Computed values

| Formula | System | Theory | Remark | Result |
|---|---|---|---|---|
| clean α-Al2O3(0001) | surface Al atom (bonded to 5 O; 1.6 Å below the adsorbate-free surface's top heavy atom; one of 2 alike) beside intact adsorbed MoOCl4, coverage 0.73 per nm² | r2SCAN ΔSCF on r2SCAN+rVV10 geometries | its lab check passed, but had no case like this; partly dissociated, with a bond stretched by over 18%; a bond of the surface opens | core-level Al 2p3/2 binding-energy shift (relative to the substrate's own line) -0.02 eV; initial-state part of the Al 2p3/2 shift (relative to the substrate's own line) -0.09 eV; final-state (screening) part of the Al 2p3/2 shift (relative to the substrate's own line) 0.07 eV |
| cubic BN | interstitial H (H_i), charge -1 | DFT (PBEsol) | - | on-site force constant of H (softest direction) 12.5 eV/Å²; on-site force constant of H (intermediate direction) 12.5 eV/Å²; on-site force constant of H (stiffest direction) 19.7 eV/Å² |